Simulation summary

When the band of the Si-O stretch of OH bonded to Si (mixed with the bend of OH bonded to Si; motion of the slab's own bonds; 5 modes per cell) at the reacting site before the step O-SiMe3* + Sn(NMe2)4 → O-Sn(NMe2)3* + SiMe3(NMe2) (earlier: SiMe3(NMe2) binds at O-H and loses NMe2 as HNMe2) on α-cristobalite SiO2(101) with 4.9 single silanols per nm² (1.6 nm² cell) is calculated with DFT-PBEsol (remark: not checked against measurements), the infrared intensity (per cell, field normal to the surface) is 320 km/mol.